Calculations on gaseous IrS (name: iridium monosulfide) with binary-encounter-Bethe (BEB) theory on G0W0 levels//ωB97X-D3(BJ) (remark: not checked against measurements) yield a total cross section for ionization by electron impact at 70 eV of 11.1 Å², a total cross section for ionization by electron impact at 100 eV of 10.5 Å², a total cross section for ionization by electron impact at 200 eV of 8.10 Å², a total cross section for ionization by electron impact at 500 eV of 4.68 Å² and a total cross section for ionization by electron impact at 1000 eV of 2.82 Å².

Calculations on gaseous MoBr4 (name: molybdenum tetrabromide) with binary-encounter-Bethe (BEB) theory on G0W0 levels//ωB97X-D3(BJ) (remark: not checked against measurements) yield a total cross section for ionization by electron impact at 70 eV of 21.9 Å², a total cross section for ionization by electron impact at 100 eV of 20.6 Å², a total cross section for ionization by electron impact at 200 eV of 15.5 Å², a total cross section for ionization by electron impact at 500 eV of 8.75 Å² and a total cross section for ionization by electron impact at 1000 eV of 5.22 Å².

Calculations on gaseous iPrNH2 (name: isopropylamine) with binary-encounter-Bethe (BEB) theory on G0W0 levels//ωB97X-D3(BJ) (remark: not checked against measurements) yield a total cross section for ionization by electron impact at 70 eV of 11.7 Å², a total cross section for ionization by electron impact at 100 eV of 11.4 Å², a total cross section for ionization by electron impact at 200 eV of 9.04 Å², a total cross section for ionization by electron impact at 500 eV of 5.29 Å² and a total cross section for ionization by electron impact at 1000 eV of 3.20 Å².

Calculations on gaseous MoMeCl (name: chloro(methyl)molybdenum) with binary-encounter-Bethe (BEB) theory on G0W0 levels//ωB97X-D3(BJ) (remark: not checked against measurements) yield a total cross section for ionization by electron impact at 70 eV of 13.4 Å², a total cross section for ionization by electron impact at 100 eV of 12.8 Å², a total cross section for ionization by electron impact at 200 eV of 9.88 Å², a total cross section for ionization by electron impact at 500 eV of 5.69 Å² and a total cross section for ionization by electron impact at 1000 eV of 3.42 Å².

Calculations on gaseous Se(SiMe3)F (name: fluoro(trimethylsilyl)selenium) with binary-encounter-Bethe (BEB) theory on G0W0 levels//ωB97X-D3(BJ) (remark: not checked against measurements) yield a total cross section for ionization by electron impact at 70 eV of 17.9 Å², a total cross section for ionization by electron impact at 100 eV of 17.3 Å², a total cross section for ionization by electron impact at 200 eV of 13.6 Å², a total cross section for ionization by electron impact at 500 eV of 7.93 Å² and a total cross section for ionization by electron impact at 1000 eV of 4.79 Å².

Calculations on gaseous ZnH(OMe) (name: hydrido(methoxo)zinc) with binary-encounter-Bethe (BEB) theory on G0W0 levels//ωB97X-D3(BJ) (remark: not checked against measurements) yield a total cross section for ionization by electron impact at 70 eV of 8.15 Å², a total cross section for ionization by electron impact at 100 eV of 8.26 Å², a total cross section for ionization by electron impact at 200 eV of 7.18 Å², a total cross section for ionization by electron impact at 500 eV of 4.69 Å² and a total cross section for ionization by electron impact at 1000 eV of 3.01 Å².

Calculations on gaseous Zr(OiPr)4 (name: tetraisopropoxozirconium) with binary-encounter-Bethe (BEB) theory on G0W0 levels//ωB97X-D3(BJ) (remark: not checked against measurements) yield a total cross section for ionization by electron impact at 70 eV of 47.4 Å², a total cross section for ionization by electron impact at 100 eV of 46.6 Å², a total cross section for ionization by electron impact at 200 eV of 37.4 Å², a total cross section for ionization by electron impact at 500 eV of 22.2 Å² and a total cross section for ionization by electron impact at 1000 eV of 13.5 Å².

With binary-encounter-Bethe (BEB) theory on Hartree-Fock orbitals with an ωB97M-V threshold, we obtain for gaseous Ti(OMe)3(OSiMe3) (name: trimethoxo(trimethylsiloxo)titanium) (remark: not checked against measurements) a total cross section for ionization by electron impact at 70 eV of 28.4 Å², a total cross section for ionization by electron impact at 100 eV of 28.3 Å², a total cross section for ionization by electron impact at 200 eV of 23.2 Å², a total cross section for ionization by electron impact at 500 eV of 13.9 Å² and a total cross section for ionization by electron impact at 1000 eV of 8.52 Å².

With binary-encounter-Bethe (BEB) theory on G0W0 levels//ωB97X-D3(BJ), we obtain for gaseous IBr (name: iodine monobromide) (remark: not checked against measurements) a total cross section for ionization by electron impact at 70 eV of 9.58 Å², a total cross section for ionization by electron impact at 100 eV of 8.79 Å², a total cross section for ionization by electron impact at 200 eV of 6.40 Å², a total cross section for ionization by electron impact at 500 eV of 3.51 Å² and a total cross section for ionization by electron impact at 1000 eV of 2.07 Å².

Calculations on gaseous MoPhF5 (name: pentafluoro(phenyl)molybdenum) with binary-encounter-Bethe (BEB) theory on G0W0 levels//ωB97X-D3(BJ) (remark: not checked against measurements) yield a total cross section for ionization by electron impact at 70 eV of 22.4 Å², a total cross section for ionization by electron impact at 100 eV of 22.9 Å², a total cross section for ionization by electron impact at 200 eV of 19.6 Å², a total cross section for ionization by electron impact at 500 eV of 12.3 Å² and a total cross section for ionization by electron impact at 1000 eV of 7.65 Å².

Calculations on gaseous AlF(OH) (name: fluoro(hydroxo)aluminium) with binary-encounter-Bethe (BEB) theory on G0W0 levels//ωB97X-D3(BJ) (remark: not checked against measurements) yield a total cross section for ionization by electron impact at 70 eV of 5.85 Å², a total cross section for ionization by electron impact at 100 eV of 5.88 Å², a total cross section for ionization by electron impact at 200 eV of 4.94 Å², a total cross section for ionization by electron impact at 500 eV of 3.05 Å² and a total cross section for ionization by electron impact at 1000 eV of 1.89 Å².

Calculations on gaseous WHF (name: fluorohydridotungsten) with binary-encounter-Bethe (BEB) theory on G0W0 levels//ωB97X-D3(BJ) (remark: not checked against measurements) yield a total cross section for ionization by electron impact at 70 eV of 7.76 Å², a total cross section for ionization by electron impact at 100 eV of 7.56 Å², a total cross section for ionization by electron impact at 200 eV of 6.12 Å², a total cross section for ionization by electron impact at 500 eV of 3.69 Å² and a total cross section for ionization by electron impact at 1000 eV of 2.26 Å².

Calculations on gaseous Pd(NH2)(hfac) (name: amido(hexafluoroacetylacetonato)palladium) with binary-encounter-Bethe (BEB) theory on G0W0 levels//ωB97X-D3(BJ) (remark: not checked against measurements) yield a total cross section for ionization by electron impact at 70 eV of 25.8 Å², a total cross section for ionization by electron impact at 100 eV of 26.8 Å², a total cross section for ionization by electron impact at 200 eV of 23.6 Å², a total cross section for ionization by electron impact at 500 eV of 15.1 Å² and a total cross section for ionization by electron impact at 1000 eV of 9.52 Å².

With binary-encounter-Bethe (BEB) theory on G0W0 levels//ωB97X-D3(BJ), we obtain for gaseous PdS (name: palladium monosulfide) (remark: not checked against measurements) a total cross section for ionization by electron impact at 70 eV of 10.9 Å², a total cross section for ionization by electron impact at 100 eV of 10.6 Å², a total cross section for ionization by electron impact at 200 eV of 8.46 Å², a total cross section for ionization by electron impact at 500 eV of 5.04 Å² and a total cross section for ionization by electron impact at 1000 eV of 3.07 Å².

With binary-encounter-Bethe (BEB) theory on G0W0 levels//ωB97X-D3(BJ), we obtain for gaseous TeH(NMe2) (name: (dimethylamido)hydridotellurium) (remark: not checked against measurements) a total cross section for ionization by electron impact at 70 eV of 14.4 Å², a total cross section for ionization by electron impact at 100 eV of 13.6 Å², a total cross section for ionization by electron impact at 200 eV of 10.4 Å², a total cross section for ionization by electron impact at 500 eV of 5.91 Å² and a total cross section for ionization by electron impact at 1000 eV of 3.54 Å².

With binary-encounter-Bethe (BEB) theory on G0W0 levels//ωB97X-D3(BJ), we obtain for gaseous Se(vinyl)2 (name: divinylselenium) (remark: not checked against measurements) a total cross section for ionization by electron impact at 70 eV of 14.9 Å², a total cross section for ionization by electron impact at 100 eV of 14.2 Å², a total cross section for ionization by electron impact at 200 eV of 10.9 Å², a total cross section for ionization by electron impact at 500 eV of 6.21 Å² and a total cross section for ionization by electron impact at 1000 eV of 3.72 Å².

With binary-encounter-Bethe (BEB) theory on G0W0 levels//ωB97X-D3(BJ), we obtain for gaseous CuCl(PMe3) (name: chloro(trimethylphosphine)copper) (remark: not checked against measurements) a total cross section for ionization by electron impact at 70 eV of 19.5 Å², a total cross section for ionization by electron impact at 100 eV of 19.3 Å², a total cross section for ionization by electron impact at 200 eV of 16.1 Å², a total cross section for ionization by electron impact at 500 eV of 10.1 Å² and a total cross section for ionization by electron impact at 1000 eV of 6.29 Å².

Calculations on gaseous MoH(CO) (name: carbonylhydridomolybdenum) with binary-encounter-Bethe (BEB) theory on G0W0 levels//ωB97X-D3(BJ) (remark: not checked against measurements) yield a total cross section for ionization by electron impact at 70 eV of 9.86 Å², a total cross section for ionization by electron impact at 100 eV of 9.52 Å², a total cross section for ionization by electron impact at 200 eV of 7.58 Å², a total cross section for ionization by electron impact at 500 eV of 4.49 Å² and a total cross section for ionization by electron impact at 1000 eV of 2.74 Å².

With binary-encounter-Bethe (BEB) theory on G0W0 levels//ωB97X-D3(BJ), we obtain for gaseous V(SH)4 (name: tetrakis(sulfanyl)vanadium) (remark: not checked against measurements) a total cross section for ionization by electron impact at 70 eV of 20.8 Å², a total cross section for ionization by electron impact at 100 eV of 19.6 Å², a total cross section for ionization by electron impact at 200 eV of 15.0 Å², a total cross section for ionization by electron impact at 500 eV of 8.54 Å² and a total cross section for ionization by electron impact at 1000 eV of 5.12 Å².

Calculations on gaseous SiH2(OSiH3) (name: dihydrido(siloxo)silicon) with binary-encounter-Bethe (BEB) theory on G0W0 levels//ωB97X-D3(BJ) (remark: not checked against measurements) yield a total cross section for ionization by electron impact at 70 eV of 9.83 Å², a total cross section for ionization by electron impact at 100 eV of 9.37 Å², a total cross section for ionization by electron impact at 200 eV of 7.21 Å², a total cross section for ionization by electron impact at 500 eV of 4.13 Å² and a total cross section for ionization by electron impact at 1000 eV of 2.48 Å².

With binary-encounter-Bethe (BEB) theory on Hartree-Fock orbitals with an ωB97M-V threshold, we obtain for gaseous As(NHMe)3 (name: tris(methylamino)arsine) (remark: not checked against measurements) a total cross section for ionization by electron impact at 70 eV of 19.0 Å², a total cross section for ionization by electron impact at 100 eV of 18.5 Å², a total cross section for ionization by electron impact at 200 eV of 14.7 Å², a total cross section for ionization by electron impact at 500 eV of 8.61 Å² and a total cross section for ionization by electron impact at 1000 eV of 5.21 Å².

Calculations on gaseous VBr2 (name: vanadium dibromide) with binary-encounter-Bethe (BEB) theory on Hartree-Fock orbitals with an ωB97M-V threshold (remark: not checked against measurements) yield a total cross section for ionization by electron impact at 70 eV of 11.3 Å² and a total cross section for ionization by electron impact at 100 eV of 10.7 Å².

With binary-encounter-Bethe (BEB) theory on G0W0 levels//ωB97X-D3(BJ), we obtain for gaseous AsH2Br (name: bromoarsine) (remark: not checked against measurements) a total cross section for ionization by electron impact at 70 eV of 9.29 Å², a total cross section for ionization by electron impact at 100 eV of 8.56 Å², a total cross section for ionization by electron impact at 200 eV of 6.27 Å², a total cross section for ionization by electron impact at 500 eV of 3.45 Å² and a total cross section for ionization by electron impact at 1000 eV of 2.03 Å².

Calculations on gaseous Mo(NtBu)2Me2 (name: bis(tert-butylimido)dimethylmolybdenum) with binary-encounter-Bethe (BEB) theory on G0W0 levels//ωB97X-D3(BJ) (remark: not checked against measurements) yield a total cross section for ionization by electron impact at 70 eV of 40.8 Å², a total cross section for ionization by electron impact at 100 eV of 39.4 Å², a total cross section for ionization by electron impact at 200 eV of 31.0 Å², a total cross section for ionization by electron impact at 500 eV of 18.1 Å² and a total cross section for ionization by electron impact at 1000 eV of 10.9 Å².